formula & space group & system & functional & remark & result \\
\hline
scrutinyite (PbO$_{2}$) & - & - & DFT-r2SCAN & - & modulus of rigidity 46 GPa; Young's modulus 123 GPa \\
SrS$_{2}$O$_{7}$ & Pa$\bar{3}$ & - & DFT-r2SCAN & - & bulk elastic modulus 39 GPa \\
CsHf$_{4}$O$_{7}$N & C2/c & - & DFT-r2SCAN & - & enthalpy of formation -3.3 eV per atom \\
Ti$_{4}$Os$_{5}$Ge(1 0 $\bar{1}$) slab & P2$_{1}$/m & - & DFT-r2SCAN & - & WF 3.9 eV \\
MnCo & Pm$\bar{3}$m & - & RPBE & on (100) & potential of zero charge (RPBE) -0.95 V; double-layer capacitance (RPBE) 19.7 μF/cm² \\
VTe & P4/nmm & - & r²SCAN+rVV10 & - & theoretical energy gap 0.2 eV \\
MgAuGa(2 1 0) slab & Pnma & - & DFT-r2SCAN & - & surface energy per unit area 0.7 J m⁻² \\
Nb4PtZn2 & Cmmm & (131) surface & DFT-r2SCAN & - & surface energy per unit area 2.3 J m⁻² \\